[MoO2(C6H5O2)(OH)(H2O)] in water, octahedral, singlet, ligand bound by 1 phenolic O and 1 phenolic OH, protonated at coordinated phenolic O; ligand, in any protonation state: catecholate by B3LYP-D4/C-PCM with 12 explicit outer waters => count of accepted hydrogen bonds from outer-sphere water 3
aqueous-phase [MoO2(C4H4O6)(OH)(H2O)]−, octahedral, singlet, ligand bound by 1 alcohol O and 1 carboxyl O, protonated at alcohol O and carboxyl O; ligand, in any protonation state: L-tartrate by B3LYP-D4/C-PCM with 12 explicit outer waters => count of accepted hydrogen bonds from outer-sphere water 8